Calculated properties

compound; symmetry; case; method; remark; result
Nb4N3; I4/mmm; dissolved Cr, rich limits set by the pure elements or spontaneous vacancies, ignoring other compounds; optB86b-vdW on r²SCAN geometries; not checked against measurements; "activation energy for interstitial diffusion at equilibrium under Nb-rich conditions, referenced to the most stable site 5.89 eV; activation energy for interstitial diffusion at equilibrium under N-rich conditions, referenced to the most stable site 7.90 eV"
tantalum disilicide; P6222, hexagonal; Ga solute, chemical-potential range limited by precipitation of the pure elements or by vacancies forming spontaneously, without other compounds as competing phases; optB86b-vdW on r²SCAN geometries; not checked against measurements; "activation energy for interstitial diffusion at equilibrium under Ta-rich conditions, referenced to the most stable site 5.23 eV; activation energy for interstitial diffusion at equilibrium under Si-rich conditions, referenced to the most stable site 4.55 eV"
titanium disilicide; Cmcm, orthorhombic; Pt solute, chemical-potential range limited by precipitation of the pure elements or by vacancies forming spontaneously, without other compounds as competing phases; optB86b-vdW on r²SCAN geometries; not checked against measurements; "activation energy for interstitial diffusion at equilibrium under Ti-rich conditions, referenced to the most stable site 5.61 eV; activation energy for interstitial diffusion at equilibrium under Si-rich conditions, referenced to the most stable site 4.76 eV"
molybdenum phosphide; P-6m2, hexagonal; Cr solute, chemical-potential range limited by precipitation of the pure elements or by vacancies forming spontaneously, without other compounds as competing phases; r2SCAN; not checked against measurements; "activation energy for interstitial diffusion at equilibrium under Mo-rich conditions, referenced to the most stable site 5.16 eV; activation energy for interstitial diffusion at equilibrium under P-rich conditions, referenced to the most stable site 6.57 eV"
MoC; P-6m2; dissolved Os, rich limits set by the pure elements or spontaneous vacancies, ignoring other compounds; PBEsol on r²SCAN geometries; not checked against measurements; "activation energy for interstitial diffusion at equilibrium under Mo-rich conditions, referenced to the most stable site 10.64 eV; activation energy for interstitial diffusion at equilibrium under C-rich conditions, referenced to the most stable site 11.09 eV"
trimolybdenum silicide; Pm-3n, cubic; Sb solute, chemical-potential range limited by precipitation of the pure elements or by vacancies forming spontaneously, without other compounds as competing phases; r2SCAN; not checked against measurements; "activation energy for interstitial diffusion at equilibrium under Mo-rich conditions, referenced to the most stable site 10.34 eV; activation energy for interstitial diffusion at equilibrium under Si-rich conditions, referenced to the most stable site 9.02 eV"
hafnium; P63/mmc, hexagonal; Be solute; optB86b-vdW on r²SCAN geometries; the same calculation in r2SCAN missed its lab check; equilibrium activation energy for diffusion by the interstitial mechanism, relative to its most stable site 1.80 eV
Ta4N5; I4/m, tetragonal; Na solute, chemical-potential range limited by precipitation of the pure elements or by vacancies forming spontaneously, without other compounds as competing phases; PBEsol on r²SCAN geometries; "not checked against measurements; this route is in doubt"; "activation energy for interstitial diffusion at equilibrium under Ta-rich conditions, referenced to the most stable site 5.94 eV; activation energy for interstitial diffusion at equilibrium under N-rich conditions, referenced to the most stable site 6.89 eV"
iridium dioxide; P42/mnm, tetragonal; Ge solute, chemical-potential range limited by precipitation of the pure elements or by vacancies forming spontaneously, without other compounds as competing phases; PBEsol on r²SCAN geometries; not checked against measurements; "activation energy for interstitial diffusion at equilibrium under Ir-rich conditions, referenced to the most stable site 6.81 eV; activation energy for interstitial diffusion at equilibrium under O-rich conditions, referenced to the most stable site 9.46 eV"
dinickel silicide; Pnma, orthorhombic; V solute, chemical-potential range limited by precipitation of the pure elements or by vacancies forming spontaneously, without other compounds as competing phases; RPBE on r²SCAN geometries; not checked against measurements; "activation energy for interstitial diffusion at equilibrium under Ni-rich conditions, referenced to the most stable site 4.25 eV; activation energy for interstitial diffusion at equilibrium under Si-rich conditions, referenced to the most stable site 4.36 eV"
niobium disilicide; P6222, hexagonal; Ta solute, chemical-potential range limited by precipitation of the pure elements or by vacancies forming spontaneously, without other compounds as competing phases; r2SCAN; not checked against measurements; "activation energy for interstitial diffusion at equilibrium under Nb-rich conditions, referenced to the most stable site 5.40 eV; activation energy for interstitial diffusion at equilibrium under Si-rich conditions, referenced to the most stable site 7.01 eV"
hafnium diboride; P6/mmm, hexagonal; Mo solute, chemical-potential range limited by precipitation of the pure elements or by vacancies forming spontaneously, without other compounds as competing phases; PBEsol on r²SCAN geometries; "not checked against measurements; may not be converged with the cell's size; this route is in doubt"; "activation energy for interstitial diffusion at equilibrium under Hf-rich conditions, referenced to the most stable site 12.61 eV; activation energy for interstitial diffusion at equilibrium under B-rich conditions, referenced to the most stable site 15.84 eV"